DFT results

[r²SCAN+U+V (U and V by linear response)] KMn2ScS4 [No. 164], element: Mn: highest r2SCAN+U+V on-site magnetic moment = 4.37 μ_B
[r²SCAN+U+V (U and V by linear response)] CoMnS2 [No. 26], element: Co: highest r2SCAN+U+V on-site magnetic moment = 4.35 μ_B
[r²SCAN+U+V (U and V by linear response)] Mn2FeF6 [No. 136], element: Fe: highest r2SCAN+U+V on-site magnetic moment = 4.26 μ_B
[r²SCAN+U+V (U and V by linear response)] CrF2 [I4/mcm], element: Cr: highest r2SCAN+U+V on-site magnetic moment = 3.00 μ_B